DFT results

Crystal  Space group  System  Functional  Result
C₁₆H₁₁IO  P1  -  HSE06+D3  calculated band gap Eg 3.02 eV
Hf3ZrPd4Ge4  Cm  -0.5% uniaxial strain along [100]  PBEsol  atomic volume 17.1 Å3/atom
CuPtIr₂  P4/mmm  -  HSE06  bulk modulus K 274 GPa
NiCo₂Ca₂Ge₂  Pmma  -  PBE  maximum atom-resolved spin moment 0.170 Bohr magnetons
SnInCu₆  P6̄m2  -  PBEsol  density of states within about 0.2 eV of the Fermi energy 0.305 states/eV per atom
VWTa2C4  R-3m  -  SCAN  density of states within about 0.2 eV of the Fermi energy 0.346 states/eV per atom
C₈H₈Br₄  P2₁/c  -  HSE06+D3(BJ)  calculated band gap Eg 4.52 eV
Au2Al3Zn  Pn-3m  -  HSE06  bulk modulus K 106 GPa